Computed values

Mg$_4$Cd$_3$O$_7$ (Imm2), +1% [010] uniaxial strain, lateral dimensions fixed
functional: mBJ
average electron effective mass: 0.40 m_e

MgZnSi2Sb4 (I-4)
functional: PBEsol
remark: doubtful
average electron effective mass: 0.15 m_e

Zn$_2$MgO$_3$ (P3m1)
functional: r2SCAN
average electron effective mass: 0.25 m_e

ordered In$_{0.2}$Ga$_{0.2}$Al$_{0.6}$As (Imm2)
functional: revPBE+D3(BJ)
average electron effective mass: 0.08 m_e

ordered Hf$_{0.5}$Ti$_{0.5}$O$_2$ (P2$_1$/m), at 3 GPa
functional: PBE
remark: doubtful
average electron effective mass: 2.70 m_e

ZnPbI$_4$ (P3m1), +2.4% equibiaxial strain in (0001)
functional: GLLB-SC
average electron effective mass: 0.54 m_e

ScIn$_5$N$_6$ (R3), same cell size and shape as In$_5$AlN$_6$
functional: r2SCAN
average electron effective mass: 0.15 m_e

Cd3ZnF8 (Cmmm)
functional: PBEsol
average electron effective mass: 0.42 m_e

Zr$_2$HfBa$_3$O$_9$ (Amm2), same cell size and shape as Ba$_3$HfTi$_2$O$_9$
functional: PBEsol
average electron effective mass: 0.46 m_e

ordered Mg$_{0.5}$Zn$_{0.5}$S$_{0.5}$Se$_{0.5}$ (P3m1), at 3 GPa
functional: rev-vdW-DF2
average electron effective mass: 0.18 m_e

InAl3P2As2 (Pmm2), +3% biaxial strain in the (010) plane, other dimensions held
functional: mBJ
average electron effective mass: 0.35 m_e

TiGeO$_4$ (Pnc2), same cell size and shape as SnGeO$_4$
functional: SCAN
average electron effective mass: 1.29 m_e

Sc$_2$CdS$_4$ (I$\bar{4}$), same cell size and shape as CdAl$_2$S$_4$
functional: SCAN
average electron effective mass: 2.10 m_e

hexagonal diamond silicon (P6$_3$/mmc), +3% equibiaxial strain in (0001)
functional: LDA
remark: doubtful: the gap is so narrow that the bands may be inverted
average electron effective mass: 0.28 m_e
experiment: unstrained Si (phase not stated): electron mass = 0.19 m_e (smallest effective mass)

B$_2$NP (P$\bar{6}$m2), at 1 GPa
functional: r²SCAN+D3(BJ)
average electron effective mass: 0.12 m_e

cubic mercuric fluoride, at 2.5 GPa
functional: PBEsol+SOC
average electron effective mass: 0.27 m_e

ordered MgGe$_{0.5}$Si$_{0.5}$O$_3$ (Cc), under +4.5% shear between [100] and [010]
functional: PBEsol
average electron effective mass: 0.43 m_e

FeAsS (P21/c), -2% biaxial strain in the (100) plane
functional: PBEsol
average electron effective mass: 2.34 m_e

ordered W$_{0.5}$Mo$_{0.5}$SSe (P$\bar{6}$m2)
functional: GFN1-xTB (tight binding)
remark: doubtful: it relaxed to a cell whose proportions differ from the given one's by over 8%
average electron effective mass: 0.83 m_e

Ag$_2$GeO$_2$ (C2/c), under uniaxial strain of +3% in the [001] direction
functional: PBEsol
average electron effective mass: 0.76 m_e

Al$_2$Ga$_4$P$_5$As (Pmm2), under uniaxial strain of -0.5% in the [010] direction
functional: r2SCAN
average electron effective mass: 0.38 m_e

PbZrBa$_2$O$_6$ (P4/mmm)
functional: PBEsol
average electron effective mass: 0.21 m_e

ordered Ge$_{0.7}$Si$_{0.3}$ (R3m), under uniaxial strain of -1% in the [11$\bar{2}$0] direction
functional: PBEsol
remark: doubtful: the gap is so narrow that the bands may be inverted
average electron effective mass: 0.28 m_e

ordered Ga$_{0.75}$Al$_{0.25}$N (Pm), +2.4% [010] uniaxial strain, lateral dimensions fixed
functional: PBEsol
average electron effective mass: 0.20 m_e